DFT results

PBEsol predicts that a neutral C interstitial in Co4NiCu (space group R3) (24-atom cell, from the pure elements) (remark: doubtful) has an E_f of 1.05 eV.

r2SCAN+rVV10 predicts that a neutral Tl-on-Cr antisite defect (Tl_Cr) in barium thallium chromium oxide (BaTl2Cr2O8) (space group R-3m) (26-atom supercell, referenced to the pure elements) has an E_f of 11.03 eV.

HSE06 gives a neutral vacant In site (Va_In) (site 1 of 3) in intermetallic Au4In5Sn3 (space group Fmm2) (24-atom supercell, referenced to the pure elements) (remark: doubtful: it includes the strain energy of another functional's geometry) an E_f of 0.82 eV.

r2SCAN+rVV10 predicts that a neutral vacant Ga site (Va_Ga) (3-fold site) in intermetallic Sr5Ga9 (space group C2/m) (Sr-rich limit, 42-atom supercell) has an E_f of 1.14 eV.

SOGGA predicts that a neutral vacant Ge site (Va_Ge) in yttrium nickel germanide (Y2NiGe3) (space group P6/mmm) (24-atom supercell, referenced to the pure elements) (remark: doubtful: it includes the strain energy of another functional's geometry) has an E_f of 2.31 eV.

SOGGA11 gives a neutral vacant Cu site (Va_Cu) (site 2 of 5) in intermetallic Y2Cu7Al (space group P-4m2) (40-atom supercell, referenced to the pure elements) (remark: doubtful: it includes the strain energy of another functional's geometry) an E_f of 0.50 eV.

PBEsol gives a neutral vacant Ir site (Va_Ir) in strontium iridium copper oxide (SrIrCuO5) (space group C2/c) (32-atom supercell, referenced to the pure elements) (remark: doubtful: the cell, or its vacuum, may be too small for this result) an E_f of 5.77 eV.

r2SCAN+SOC predicts that a neutral Al-on-Y antisite defect (Al_Y) (11-fold site) in intermetallic Y6Ga2Al (space group P-62m) (27-atom supercell, referenced to the pure elements) (remark: doubtful: it includes the strain energy of another functional's geometry) has an E_f of 0.65 eV.

PBEsol predicts that a neutral La vacancy in La2MnAuN (space group P4/mmm) (30-atom cell, from the pure elements) (remark: doubtful) has an E_f of 2.86 eV.

HSE06 gives a neutral Al-on-Ru antisite defect (Al_Ru) in intermetallic Mo5RuAl2 (space group P-4m2) (32-atom supercell, referenced to the pure elements) (remark: doubtful: it includes the strain energy of another functional's geometry) an E_f of 0.80 eV.

optPBE-vdW predicts that a neutral vacant S site (Va_S) (site 2 of 4) in Zn7S4Te3 (space group R3m) (42-atom supercell, referenced to the pure elements) (remark: doubtful: it includes the strain energy of another functional's geometry) has an E_f of 3.59 eV.

OFR2 gives a neutral vacant O site (Va_O) in Fr5PtPoO2 (space group P4/mmm) (36-atom supercell, referenced to the pure elements) (remark: doubtful: it includes the strain energy of another functional's geometry) an E_f of 3.45 eV.